Calculated properties

ZnS [Pa-3, No. 205] / r2SCAN+rVV10 / formation enthalpy -0.8 eV/atom; vs experiment: ZnS (phase not stated): formation enthalpy -205.3 kJ/mol (298 K)
Zr₄V₄Ge₃Si [Pm, No. 6] / DFT-r2SCAN / formation enthalpy -0.7 eV/atom